Crystal, Method, Remark, Result
a single Cu adatom on W(110) with Bi in a quarter of its top layer, transition-state theory on RPBE with r2SCAN+rVV10's prefactor, "not checked against measurements; the adatom is metastable, as it's lower once it enters or rearranges the surface; the added element's arrangement is assumed", Γ_hop per path in the easiest direction at 25 °C 10 s⁻¹; Γ_hop per path in the easiest direction at 100 °C 2400 s⁻¹; Γ_hop per path in the easiest direction at 250 °C 1.2e+06 s⁻¹; Γ_hop per path in the easiest direction at 400 °C 3.9e+07 s⁻¹
a single Cu adatom on two layers of pseudomorphic Rh on Ru(0001), transition-state theory on PBEsol, "not checked against measurements; the added element's arrangement is assumed; only a scale, as the barrier is under 3 kT", Γ_hop per path in the easiest direction at 250 °C 1.6e+11 s⁻¹; Γ_hop per path in the easiest direction at 400 °C 2.8e+11 s⁻¹